First-principles data

Within PBEsol on r²SCAN geometries, Re diffusing by the vacancy mechanism in Ni₂Al₃ [P3̄m1] (substitutional on the Al site, paired with V_Al) (remark: not checked against measurements; the host rearranges differently round the pair and the lone vacancy; in the lowest pair an atom of Ni has filled the Al vacancy and left its own site empty) is found to have a solute-vacancy binding energy (positive if they attract) of 0.48 eV.
Ti diffusing by the vacancy mechanism in zirconium diboride (ZrB₂) [P6/mmm] (substitutional on the Zr site, paired with V_Zr) was studied in optB86b-vdW on r²SCAN geometries (remark: not checked against measurements; may not be converged with the cell's size), where its solute-vacancy binding energy (positive if they attract) equals 0.06 eV.
Sc diffusing by the vacancy mechanism in ruthenium monosilicide (RuSi) [Pm3̄m] (substitutional on the Si site, paired with V_Si) was studied in RPBE on r²SCAN geometries (remark: not checked against measurements), where its solute-vacancy binding energy (positive if they attract) equals 0.03 eV.
Within optB86b-vdW on r²SCAN geometries, Cd diffusing by the vacancy mechanism in zirconium nitride (ZrN) [Fm3̄m] (substitutional on the Zr site, paired with V_Zr) (remark: not checked against measurements) is found to have a solute-vacancy binding energy (positive if they attract) of 0.05 eV.
Within PBEsol on r²SCAN geometries, Ag diffusing by the vacancy mechanism in rhodium aluminide (RhAl) [Pm3̄m] (substitutional on the Al site, paired with V_Al) (remark: not checked against measurements) is found to have a solute-vacancy binding energy (positive if they attract) of -0.13 eV.
Within r2SCAN meta-GGA, Ca migration by the vacancy mechanism in Ta2AlC [P63/mmc] (starting from Ca on Al's site and a vacancy of Al, whose lowest pair has Ca moved to Ta's site) (remark: not checked against measurements; the host rearranges differently round the pair and the lone vacancy) is found to have a solute-vacancy binding energy (positive if they attract) of 0.16 eV.
Within RPBE on r²SCAN geometries, Bi diffusing by the vacancy mechanism in ScAl [Pm3̄m] (substitutional on the Al site, paired with V_Al) (remark: not checked against measurements) is found to have a solute-vacancy binding energy (positive if they attract) of 0.31 eV.
K diffusing by the vacancy mechanism in Ti₂CN [I4₁/amd] (alloy with ordered site occupancy, diffusing atom at a Ti lattice site, forming a pair with a missing Ti atom) was studied in optB86b-vdW on r²SCAN geometries (remark: not checked against measurements; the host rearranges differently round the pair and the lone vacancy), where its solute-vacancy binding energy (positive if they attract) equals 0.79 eV.
Cr migration by the vacancy mechanism in NbSi2 [P6222] (on Nb's site, paired with a vacancy of Nb) was studied in r2SCAN meta-GGA (remark: not checked against measurements), where its solute-vacancy binding energy (positive if they attract) equals 0.19 eV.
Within RPBE on r²SCAN geometries, Cr diffusing by the vacancy mechanism in molybdenum phosphide (MoP) [P6̄m2] (substitutional on the Mo site, paired with V_Mo) (remark: not checked against measurements) is found to have a solute-vacancy binding energy (positive if they attract) of 0.02 eV.
Pt diffusing by the vacancy mechanism in Ru₂Al₃ [I4/mmm] (substitutional on the Ru site, paired with V_Ru) was studied in r2SCAN meta-GGA (remark: not checked against measurements), where its solute-vacancy binding energy (positive if they attract) equals 0.20 eV.
Cd migration by the vacancy mechanism in RhSi [Pnma] (on Si's site, paired with a vacancy of Si, axes b < a < c) was studied in PBEsol on r²SCAN geometries (remark: not checked against measurements), where its solute-vacancy binding energy (positive if they attract) equals 0.40 eV.
Y diffusing by the vacancy mechanism in titanium trialuminide (TiAl₃) [I4/mmm] (substitutional on the Al site, paired with V_Al) was studied in PBEsol on r²SCAN geometries (remark: not checked against measurements), where its solute-vacancy binding energy (positive if they attract) equals 0.59 eV.
Within optB86b-vdW on r²SCAN geometries, Pt diffusing by the vacancy mechanism in niobium diboride (NbB₂) [P6/mmm] (substitutional on the Nb site, paired with V_Nb) (remark: not checked against measurements) is found to have a solute-vacancy binding energy (positive if they attract) of 0.50 eV.
Within optB86b-vdW on r²SCAN geometries, Zr migration by the vacancy mechanism in TiB2 [P6/mmm] (on Ti's site, paired with a vacancy of Ti) (remark: not checked against measurements; may not be converged with the cell's size) is found to have a solute-vacancy binding energy (positive if they attract) of 0.02 eV.
Fe diffusing by the vacancy mechanism in niobium trialuminide (NbAl₃) [I4/mmm] (substitutional on the Al site, paired with V_Al) was studied in optB86b-vdW on r²SCAN geometries (remark: not checked against measurements), where its solute-vacancy binding energy (positive if they attract) equals 0.00 eV.
Fe diffusing by the vacancy mechanism in niobium nitride (NbN) [P6̄m2] (substitutional on the N site, paired with V_N) was studied in PBEsol on r²SCAN geometries (remark: not checked against measurements), where its solute-vacancy binding energy (positive if they attract) equals 2.03 eV.
Within r2SCAN meta-GGA, Zr diffusing by the vacancy mechanism in pentatitanium trisilicide (Ti₅Si₃) [P6₃/mcm] (substitutional on the Ti site, paired with V_Ti) (remark: not checked against measurements; a structure wasn't relaxed in its final electronic state) is found to have a solute-vacancy binding energy (positive if they attract) of 0.02 eV.
Within optB86b-vdW on r²SCAN geometries, Os diffusing by the vacancy mechanism in nickel monosilicide (NiSi) [Pnma] (Ni-substitutional, in a pair with V_Ni, axes chosen so that c > a > b) (remark: not checked against measurements) is found to have a solute-vacancy binding energy (positive if they attract) of 0.12 eV.
Zn diffusing by the vacancy mechanism in RuTi [Pm3̄m] (substitutional on the Ru site, paired with V_Ru) was studied in optB86b-vdW on r²SCAN geometries (remark: not checked against measurements), where its solute-vacancy binding energy (positive if they attract) equals 0.03 eV.
Be diffusing by the vacancy mechanism in tantalum nitride (TaN) [P6̄m2] (substitutional on the N site, paired with V_N) was studied in r2SCAN meta-GGA (remark: not checked against measurements; may not be converged with the cell's size), where its solute-vacancy binding energy (positive if they attract) equals 0.83 eV.
Re migration by the vacancy mechanism in TiSi [Pnma] (on Ti's site, paired with a vacancy of Ti, axes b < c < a) was studied in optB86b-vdW on r²SCAN geometries (remark: not checked against measurements), where its solute-vacancy binding energy (positive if they attract) equals 0.43 eV.
Within optB86b-vdW on r²SCAN geometries, Ir migration by the vacancy mechanism in NbC [Fm-3m] (on Nb's site, paired with a vacancy of Nb) (remark: not checked against measurements) is found to have a solute-vacancy binding energy (positive if they attract) of 0.27 eV.
Within RPBE on r²SCAN geometries, In diffusing by the vacancy mechanism in molybdenum monocarbide (MoC) [P6̄m2] (substitutional on the Mo site, paired with V_Mo) (remark: not checked against measurements; the host rearranges differently round the pair and the lone vacancy) is found to have a solute-vacancy binding energy (positive if they attract) of 0.99 eV.
Mo diffusing by the vacancy mechanism in divanadium nitride (V₂N) [P3̄1m] (on the V sublattice, in a pair with one V vacancy) was studied in optB86b-vdW on r²SCAN geometries (remark: not checked against measurements), where its solute-vacancy binding energy (positive if they attract) equals 0.22 eV.